Formula  Symmetry  System  Theory  me* [mₑ]
Ge2H4O2SSe  #7  pressure: 4 GPa  rVV10  0.65